Calculated properties

Crystal  Space group  System  Functional  Work function [eV]  experiment
FeB-type HfSi  Pnma  (100) surface, 10.2 Å film  PBE  2.8  -
TaTiCN(11$\bar{2}$0) slab  No. 160  film thickness 4.6 Å  PBEsol  3.9  -
PtHfSi$_2$(010) slab  No. 31  film thickness 17.1 Å  PBEsol  3.8  -
CoAgAl2  P4mm  (110) surface, 6.8 Å film  PBEsol  4.6  -
scandium(III) telluride  -  As$_{\mathrm{Te}}$ (6-fold site) in a sheet, with 8.33% arsenic  HSE06  6.1  -
γ-nickel(111) slab  -  film thickness 4.0 Å  PBEsol  5.2  work function 5.22 eV (fcc, single crystal, (111) face, thermionic emission)
bcc molybdenum(001) slab  -  film thickness 6.3 Å  LDA  4.2  work function 4.4 eV (single crystal, (001) face)
CrNaSe$_2$(11$\bar{2}$0) slab  No. 166  film thickness 3.7 Å  r2SCAN  4.3  -
HfTaN2  P-6m2  (11-20) surface, 4.6 Å film  vdW-DF2  3.7  -
scandium antimonide  -  film, in (001) orientation,, thickness ~12 Å, Lu replacing the outermost Sc atoms  PBE  4.2  -
Sc5InN6  C2/m  (100) surface, 4.8 Å film  PBE  3.0  -
Al$_4$Mg(010) slab  No. 2  film thickness 18.8 Å  LDA  4.0  -